Crystal & System & Theory & Clamped-ion piezoelectric constant e33 [C/m²] & Internal-strain part of the piezoelectric stress constant e33 [C/m²] & Clamped-ion elastic stiffness C33 [GPa] \\
\hline
polar Pca2₁ HfO₂ with cation-site fractions of 6.25% Y and 6.25% P & fully relaxed, one Hf₂₈Y₂P₂O₆₄ special quasirandom structure (SQS), single-domain, x_1 along the long axis and x_3 along P, with P referenced to fluorite & r2SCAN+rVV10 & 0.46 & -2.32 & 453 \\
ZrO₂ (polar orthorhombic, Pca2_1) co-doped with La on 3.12% and Sc on 3.12% of cation sites, with charge-compensating vacancies on 1.56% of the O sublattice & fully relaxed, one Zr₃₀LaScO₆₃ special quasirandom structure (SQS), single-domain, x_1 along the long axis and x_3 along P, with P referenced to fluorite & r2SCAN+rVV10 & 0.61 & -2.26 & 411 \\